Mo(111) slab with a (CH₃)₃CN adsorbate layer (surface cell area 1.2 nm²) was studied in r2SCAN+rVV10//rev-vdW-DF2 (remark: not checked against measurements), where its average formation energy per adsorbate at a coverage of 0.8 nm⁻², relative to gas-phase CH₄, NH₃ and H₂ equals 1.61 eV, its average formation energy per adsorbate at a coverage of 1.7 nm⁻², relative to gas-phase CH₄, NH₃ and H₂ equals 1.71 eV, its average formation energy per adsorbate at a coverage of 2.5 nm⁻², relative to gas-phase CH₄, NH₃ and H₂ equals 1.67 eV, its average formation energy per adsorbate at a coverage of 3.3 nm⁻², relative to gas-phase CH₄, NH₃ and H₂ equals 1.77 eV and its average formation energy per adsorbate at a coverage of 4.2 nm⁻², relative to gas-phase CH₄, NH₃ and H₂ equals 2.16 eV.
an adlayer of Cp on Si-terminated tetragonal MoSi2(112) (surface cell area 1.65 nm²) was studied in RPBE//rev-vdW-DF2 (remark: not checked against measurements), where its E_f per adsorbate at 4.2 nm⁻² (average, referenced to CH₄(g) and H₂(g)) equals 6.79 eV and its E_f per adsorbate at 4.8 nm⁻² (average, referenced to CH₄(g) and H₂(g)) equals 7.01 eV.